Calculated properties

compound; symmetry; system; theory; remark; result
short-circuited TiN(111)/Hf0.5Zr0.5O2(001)/TiN(111) capacitor with a polar Pca2_1 film and Ti-terminated electrodes; -; 8 cation planes thick, ordered alloy, rock-salt TiN strained to fit the film, abrupt single-domain model, polarization counted from cubic fluorite, with Mo in place of the metal of the electrode's first plane at its top interface, polarized away from the top interface, at the interface that the polarization points toward; r2SCAN+rVV10; "not checked against measurements; the film became distorted at an interface; the film reconstructed here"; "out-of-plane separation Δz between the film's outermost cations and the electrode's terminating plane 2.64 Å; Δz_buckling (first electrode layer) 0.22 Å; Bader charge per unit area of the electrode half nearer the interface 5.62 e/nm²; average net charge on the film's outermost oxygen atoms from Bader analysis -1.41 e; maximum height of the film's O atoms above its outermost cation plane 1.57 Å"
Si3H8* → SiH3SiH2SiH2* + H* on NiSi(111), Ni/Si termination, 1.9 OCH(CH3)CH2NMe2 per nm² precoverage; -; 1.54 nm² cell, dmap: 1-dimethylamino-2-propoxide; rev-vdW-DF2; "this method missed its lab check on clean surfaces' barriers; the layer rearranges into a lower form than its reference; the layer has a lower arrangement that the search missed; getting through the layer probably has a higher barrier; no saddle, as the path falls straight to the products"; ΔE from the separately adsorbed products to the top of the proposed path 1.29 eV
3C-SiC (F-43m) with Se on 1.56% of the C sites (7.6×10²⁰ cm⁻³); -; periodic array of neutral dopants, at the undoped r2SCAN lattice, no spin-orbit coupling; TASK on r2SCAN geometries; not checked against measurements; "doping-induced valence band edge shift (aligned at the host cores) -0.041 eV; Bloch spectral weight of the VB edge 99 %; Se-projected weight of the valence-band edge 1.0 %; shift of the conduction band minimum on doping, referenced to the host atomic cores -0.153 eV; fraction of spectral weight preserved at the conduction band edge 98 %; atom-projected weight of Se at the conduction band edge E_C 1.7 %"
the reaction MoF5(g) + 5/4 N2H4(g) → MoN(s) + 3/4 N2(g) + 5 HF(g); -; -; rev-vdW-DF2; this method missed its lab check, putting depositions too far uphill; "reaction energy (electronic) -0.79 eV; reaction free energy at 200 °C with each gas at 1 bar -3.08 eV; reaction free energy at 300 °C with each gas at 1 bar -3.49 eV; reaction free energy at 400 °C with each gas at 1 bar -3.92 eV"
wurtzite GaN; P63mc; S on N's site next to a vacancy of Ga, net spin 3 μB at charge +1 and 2 μB at charge 0, in a metastable form at charge 0; HISS; "the spin is unsure; such values missed their lab check"; "structural relaxation energy of the q = +1 state from the atomic positions of the q = 0 state 0.69 eV; HR factor, q = +1, starting at the q = 0 geometry 16; effective vibrational energy ħΩ of the charge +1 state along the +1/0 configuration coordinate 38 meV; structural relaxation energy of the q = 0 state from the atomic positions of the q = +1 state 0.71 eV; HR factor, q = 0, starting at the q = +1 geometry 16; effective vibrational energy ħΩ of the charge 0 state along the +1/0 configuration coordinate 40 meV"
amorphous In-Zn oxide (In:Zn = 1:3); -; "In atom (bonded to 6 O; 2.95 Å from the defect) at interstitial H (charge +1; as a hydroxyl; nearest metals Zn at 2.4 Å, Zn at 2.4 Å, Zn at 2.6 Å, In at 2.6 Å and In at 2.9 Å)"; LAK on r2SCAN geometries; "such values missed their lab check, which had only other elements; a learned potential made the glass"; nuclear quadrupole interaction constant C_Q(¹¹⁵In) 287 MHz
cubic diamond (C); -; interstitial copper, charge state -2, 1 unpaired electron; PBEsol; from a small supercell, whose images affect the defect strongly; "nearest-neighbor Cu–C distance 1.72 Å; Cu–C stretching force constant for the nearest C atom 25.5 eV/Å²; distance from Cu to each of its 2nd to 3rd closest C neighbors 1.77 Å; Cu–C stretching force constant for the 2nd to 3rd nearest C atoms 22.5 eV/Å²; d(Cu–C) for the 4th nearest C atom 1.79 Å; bond-stretching force constant k between Cu and its 4th closest C atom 18.4 eV/Å²"
complex of two neighboring Cl_S defects, one in each S plane, in free-standing single-layer 2H-WS2; -; -; rev-vdW-DF2; such values missed their lab check; "(2+/+) double donor level above the valence band 0.17 eV; (2+/+) double donor level below the conduction band 1.69 eV; vacuum-aligned ε(+2/+1) -5.76 eV; (+/0) donor level above the valence band 0.72 eV; (+/0) donor level below the conduction band 1.15 eV; vacuum-aligned ε(+1/0) -5.21 eV"
2H-AlN; -; defect pair of an yttrium-on-aluminum substitution and a zinc-on-aluminum substitution, charge 0, spin 1/2, about Cs symmetry, nucleus: Y with 5 N at 2.14 to 2.82 Å, part of the defect, 2.17 Å from the atom with the most spin; HSE06; -; "∫(ρ↑ − ρ↓) dV over the atom's Voronoi cell 0.031 electrons; N_s↑ − N_s↓ in the atom's PAW sphere 0.001 electrons; p contribution to the site's PAW-sphere spin magnetisation 0.042 electrons; integrated d spin density inside the atomic PAW sphere 0.036 electrons; f-orbital spin population in the atom's PAW sphere 0.007 electrons"
cubic Dy2O3; -; phosphorus-on-dysprosium substitution, at the 8a site, 6-fold coordinated by oxygen (mean distance 2.28 Å), phosphorus and dysprosium chemical potentials of 0 and 0 eV with respect to their elemental values; r2SCAN with HSE06 band edges; "the guest's 4f shell is frozen; not checked against measurements"; E_form at the VBM (q = +2) 0.38 eV
free-standing 2H-MoSe2 monolayer with W at the Se site; -; -; dielectric-dependent range-separated hybrid r2SCAN; such values missed their lab check; "(2+/+) double donor level above the valence band -0.06 eV; (2+/+) double donor level below the conduction band 2.49 eV; vacuum-aligned ε(+2/+1) -6.04 eV; (+/0) donor level above the valence band 1.07 eV; (+/0) donor level below the conduction band 1.37 eV; vacuum-aligned ε(+1/0) -4.92 eV"
decomposition of HCOOH* to HCOO* + H* over Ru(0001) in the presence of coadsorbed cyclopentadienyl (Cp) at 1.9 nm⁻²; -; surface cell area 1.59 nm²; harmonic transition-state theory on r2SCAN+rVV10//rev-vdW-DF2; "the same calculation in rev-vdW-DF2 missed its lab check on clean surfaces' barriers; any barrier to entering the layer is left out"; log10 of the reactive sticking coefficient at 300 °C, neglecting site blocking by the layer 0.0
carbon on the silicon site near the interface of nitrided SiO2 on 4H-SiC(11-20); -; 0.9 Å into the 4H-SiC from interface 1, at a site bonded to 1 C + 2 N + 1 O; HSE06; "one site in one model; this method missed its lab check"; A_iso(C-13) at the site of maximum spin density, q = +1 79.2 MHz
N migration along the Σ9 (221)[1-10] symmetrical tilt grain boundary in fcc Ir; -; -; RPBE; the same calculation in r2SCAN missed its lab check; "activation energy Q for diffusion parallel to [1-10], incl. any defect formation 0.61 eV; activation energy Q for diffusion parallel to [11-4], incl. any defect formation 1.68 eV; activation energy in the easiest direction minus the bulk value -1.40 eV; ΔQ + E_seg for the direction of lowest activation energy, with ΔQ = Q_gb − Q_bulk -2.47 eV"
2H-MoS2; No. 194; defect pair of a nitrogen-on-sulfur substitution and a niobium-on-molybdenum substitution, 2H polytype, at the measured lattice, charge 0, atom: Mo with 1 N at 2.00 Å and 5 S at 2.40 to 2.43 Å, 2.0 Å from the defect; r2SCAN; -; "ground-state q_Bader(Mo) 1.40 e; shift in the QTAIM atomic charge of Mo from its value in the defect-free crystal 0.14 e"
a-InGaO (In:Ga = 1:5); -; "O atom (bonded to 3 Ga; 3.74 Å from the defect) at interstitial H (charge -1; as a hydroxyl; nearest metals Ga at 2.6 Å, Ga at 2.6 Å, Ga at 2.8 Å, Ga at 2.8 Å and In at 3.0 Å)"; LAK on r2SCAN geometries; "such values missed their lab check; a learned potential made the glass; the structure isn't a minimum in HSE06; metals trap two of the electrons, and in HSE06 such forms are almost never as stable as charge +1; includes a lasting rearrangement of the glass"; nuclear quadrupole coupling constant C_Q of ¹⁷O 5.98 MHz
additional O atom in a-Pd80Si20; -; averaged over amorphous models, bottleneck saddle of the minimum-barrier percolation path; r2SCAN; a learned potential made the glass; "r_min from O to the host 1.97 Å; coordination number of O 5"
Ge(111) with every top Ge atom bearing a single H; -; "etch step Br2(g) → Br (on a further Ge) + Br (on the site's own Ge), with the surface's Ge-Ge and Ge-Ge (the named bond) parted (the first reaction of Br2 near the Ge-Ge back bond of (*Ge)2GeBr2; once the site has reacted with 1 HBr), 1.25 nm² surface cell"; rev-vdW-DF2//r2SCAN+rVV10; not checked against measurements; "adsorption energy before reaction (negative if bound) -0.48 eV; reaction energy with the separated reactants as the zero of energy -0.36 eV"
bare Mo(110); -; band of the C-C stretch of CH3 bonded to C (one mode per cell) at the reacting site before the step Et* → CH2=CH2* + H* (earlier: Et is adsorbed alone), 1.1 nm² cell; PBEsol; -; mean bond distance of the stretching bonds 1.510 Å
gas-phase protolysis Rh(EtCp)(CO)2 + PH3 → Rh(PH2)(CO)2 + EtCpH; -; EtCpH: 1-ethylcyclopentadiene; ωB97X-D3(BJ); -; "Rh-P bond length in the first product (bond formed by the reaction) 2.27 Å; Rh–P Mayer bond order in the first product (new bond) 0.99; q_Rh (Hirshfeld, product 1) 0.16 e; new H–C bond length in the second product 1.11 Å; second-product Mayer bond order for the newly created H–C bond 0.92"
a-GaZnO (Ga:Zn = 2:1); -; Ga atom (bonded to 4 O at 1.82 to 1.88 Å), pristine, quenched model 4; r2SCAN with semicore states; "such values missed their lab check; a learned potential made the glass; the sign means little, as η is near 1"; C_Q(⁷¹Ga) 14.9 MHz
amorphous In-Ga oxide (In:Ga = 2:1); -; "O atom (bonded to 3 In and 1 Ga; 2.75 Å from the defect) at interstitial H (charge -1; as H on metal; nearest metals In at 2.0 Å, In at 2.0 Å, Ga at 3.0 Å, Ga at 3.2 Å and In at 3.5 Å)"; r2SCAN; "such values missed their lab check; a learned potential made the glass; usually not the lowest form at this charge; includes a lasting rearrangement of the glass; the sign means little, as η is near 1"; "nuclear quadrupole coupling constant C_Q of ¹⁷O -2.58 MHz; quadrupole asymmetry parameter η 0.91"
wurtzite GaN with As on 4.17% of the anion sites; -; stress-free, Ga48N46As2 cell; LDA; the same calculation in HSE06 missed its lab check; calculated energy band gap (counting any defect levels) 1.5 eV
a-InZnO (In:Zn = 1:5); -; "H atom (neighbours Zn at 1.67 Å (which has 3 O), Zn at 1.69 Å (3 O); nearest O at 2.57 and 2.61 Å) at an O vacancy holding one H (charge +1; as H on metal; the missing O was bonded to 4 Zn; nearest metals Zn at 1.9 Å, Zn at 2.0 Å, Zn at 2.2 Å, Zn at 2.3 Å and Zn at 2.7 Å)"; LAK on r2SCAN geometries; "such values missed their lab check, which had only other elements; a learned potential made the glass"; "electric quadrupole coupling constant C_Q of the ²H nucleus 0.057 MHz; quadrupole asymmetry parameter η 0.57"